Compound; Space group; Functional; Result
AsCu2O5; Cmcm, no. 63; DFT (r2SCAN); "effective electron mass in the b direction 1.6 m0; electron effective mass me* along the a direction 5.2 m0; electron effective mass along c 5.4 m0"
Li3RuCl8; C222; DFT (r2SCAN); "electron effective mass me* along the a direction 2.8 m0; effective electron mass in the b direction 10 m0; electron effective mass along c 38 m0"
AsCaF5; P2_1/c, no. 14; DFT (r2SCAN); "electron mass 5° off the a-axis 1.9 m0; effective electron mass at 5° to the ab-plane normal 8.5 m0; effective electron mass in the b direction 14 m0"
Co3O16P4Sn; Pm, no. 6; r2SCAN+U; "effective electron mass in the b direction 16 m0; electron effective mass me* along the a direction 19 m0"
C7H8O2S2; P2_1/c, no. 14; r2SCAN+rVV10; "effective electron mass in the b direction 1.7 m0; electron effective mass me* along the a direction 6.4 m0"
C13H10AgF3N4O3S; P-1, no. 2; r2SCAN+rVV10; "electron effective mass along [1−1−1] 0.45 m0; me* at 15° from [11−1] 6.3 m0"
ISrTeTl; R3m, no. 160; r2SCAN+rVV10; "in-plane electron effective mass m*ab 1.1 m0; electron effective mass along c 3.2 m0"
Ba5O21Tm8Zn4; I4/m, no. 87; DFT (r2SCAN); "in-plane electron effective mass m*ab 5.8 m0; electron effective mass along c 1.0 m0"
SrAu2F8; I422; DFT (r2SCAN); "in-plane electron effective mass m*ab 6.1 m0; electron effective mass along c 1.9 m0"
LiTe3TlU; Cmcm, no. 63; r2SCAN+rVV10; "electron effective mass along c 3.2 m0; electron effective mass me* along the a direction 5.9 m0; effective electron mass in the b direction 10 m0"
Br4CrLi; P2/m, no. 10; r2SCAN+U+rVV10; effective electron mass in the b direction 0.94 m0
2H-AgGaO2; P63/mmc; DFT (r2SCAN); "in-plane electron effective mass m*ab 0.48 m0; electron effective mass along c 0.24 m0"
C6H12N2S4; C2/m, no. 12; r2SCAN+rVV10; "me* at 19° from the (100) plane normal 0.60 m0; electron effective mass at 19° from the c axis 0.92 m0; effective electron mass in the b direction 2.1 m0"
α-calcium metasilicate; C2/c, no. 15; DFT (r2SCAN); "electron effective mass at 5° from the c axis 0.50 m0; effective mass of electrons in the plane perpendicular to that direction 0.49 m0"
MnRb2Te2; Ibam, no. 72; r2SCAN+rVV10; "electron effective mass along c 2.2 m0; electron effective mass me* along the a direction 2.9 m0; effective electron mass in the b direction 5.5 m0"
K2P2Th; P-3m1, no. 164; r2SCAN+rVV10; "in-plane electron effective mass m*ab 0.76 m0; electron effective mass along c 1.3 m0"
Cs2CrRhS4; C2/c; r2SCAN+rVV10; "effective electron mass in the b direction 8.9 m0; effective mass of electrons normal to the (100) plane 9.6 m0; electron effective mass along c 14 m0"
Ag2BaCuF6; P2_1/c, no. 14; DFT (r2SCAN); "effective electron mass in the b direction 6.7 m0; electron effective mass me* along the a direction 7.5 m0"
Rb2SSe2; Cmc2_1, no. 36; r2SCAN+rVV10; "electron effective mass me* along the a direction 0.27 m0; electron effective mass along c 0.70 m0; effective electron mass in the b direction 3.6 m0"
F6IrK3; P2_1/c, no. 14; DFT (r2SCAN); "effective electron mass in the b direction 4.9 m0; electron effective mass me* along the a direction 6.0 m0; conduction-band effective mass normal to the (001) plane 16 m0"
F6PdSr2; Cmce, no. 64; DFT (r2SCAN); "electron effective mass along c 37 m0; effective electron mass in the b direction 38 m0"
Mg2NbO6Sc; R3, no. 146; DFT (r2SCAN); "in-plane electron effective mass m*ab 3.7 m0; electron effective mass along c 4.7 m0"
Br6HoRbSn; P312, no. 149; r2SCAN+rVV10; "in-plane electron effective mass m*ab 1.4 m0; electron effective mass along c 1.7 m0"
La2O5Se2Ti2; C2/m, no. 12; DFT (r2SCAN); "effective electron mass in the b direction 0.84 m0; electron effective mass me* along the a direction 0.93 m0; conduction-band effective mass normal to the (001) plane 18 m0"
CdHgTe2; P3m1, no. 156; r2SCAN+rVV10; "in-plane electron effective mass m*ab 0.032 m0; electron effective mass along c 0.043 m0"
MgBr2·4H2O; P2_1/c, no. 14; r2SCAN+rVV10; "electron effective mass at 9° from the c axis 0.37 m0; me* at 9° from the (100) plane normal 0.38 m0; effective electron mass in the b direction 0.43 m0"
As2CsLiSi; Cmme, no. 67; r2SCAN+rVV10; "electron effective mass along c 0.39 m0; electron effective mass me* along the a direction 0.54 m0; effective electron mass in the b direction 0.87 m0"
H8LiNa3Zn2; P-3m1, no. 164; DFT (r2SCAN); "in-plane electron effective mass m*ab 0.55 m0; electron effective mass along c 0.62 m0"
Cr6PdS8; R-3, no. 148; DFT (r2SCAN); "in-plane electron effective mass m*ab 3.9 m0; electron effective mass along c 5.7 m0"
C10H6B2N4F4; C2/m; r2SCAN+rVV10; "electron effective mass at 26° from the c axis 2.1 m0; effective electron mass in the b direction 6.2 m0; me* at 11° from [101] 8.9 m0"
F8Sn2W; C2/m, no. 12; r2SCAN+U+rVV10; "electron effective mass along c 9.2 m0; effective electron mass in the b direction 36 m0"
AuBrCsI2; I4/mmm, no. 139; r2SCAN+rVV10; in-plane electron effective mass m*ab 0.13 m0